Calculations on a substrate-free HfO2 film 5 cation layers thick, cut parallel to the (-111) plane of the monoclinic P21/c crystal (each face losing 4 O per 44 Å² and gaining 2 F for every O lost) with one-shot HSE06 on r²SCAN+rVV10 orbitals and geometries (remark: not checked against measurements) yield an E_surf (mean of both faces, relative to the crystal and free HF and H2O at 0 K) of -0.9 J/m², an E_rel w.r.t. bulk monoclinic P21/c, HF(g) and H2O(g) at 0 K of -245.0 meV per cation, an E(products) − E(reactants) per O replaced by 2 F when the clean slab reacts with HF and liberates H2O of -1.381 eV and an ionisation energy change ΔIE from the bare film (bulk band-edge reference, two-face average) of 2.68 eV.

Calculations on an antipolar Pbca Hf0.5Zr0.5O2 (100) slab in vacuum (6 cation layers) (Miller indices referred to a 10.0 × 5.2 × 5.1 Å cell, alternating Hf and Zr planes, 2 O each replaced by 2 F per surface per 27 Å² cell) with LDA on r²SCAN+rVV10 geometries (remark: not checked against measurements) yield an E_surf (mean of both faces, relative to the crystal and free HF and H2O at 0 K) of -1.1 J/m², an E_rel w.r.t. bulk monoclinic P21/c, HF(g) and H2O(g) at 0 K of -263.1 meV per cation, a ΔE_bulk of the parent phase relative to the m-phase (P21/c) of 26.8 meV per cation, an E(products) − E(reactants) per O replaced by 2 F when the clean slab reacts with HF and liberates H2O of -2.568 eV and an absolute electrostatic potential energy difference between the vacuum regions on either side of the slab of 0.00 eV.